Computed values

Pb2SeS (space group P4/mmm, #123) / PET-OMAD-S (machine-learned potential) / mixing enthalpy with respect to Fm-3m PbSe and Fm-3m PbS: 11.08 meV per atom